First-principles data

* hydroxylated monoclinic HfO2(-111), with 2.3 terminal OH and 2.3 bridging OH per nm², surface Hf atom (bonded to 6 O, and to Cl of the adsorbate; 2.0 Å below the adsorbate-free surface's top heavy atom; one of 3 alike) beside the adsorbed product of the step O-H* + WCl5 → O-WCl4* + HCl, coverage 0.76 per nm²: HSE06 ΔSCF on r²SCAN+rVV10 geometries (remark: its lab check passed, but had no case like this; its calibration, in a metal, may not carry over; the product may have lower forms; less sure for a transition metal in a compound) BE(Hf 4f7/2) relative to E_vac of the surface prior to adsorption (single-line experimental calibration) 21.62 eV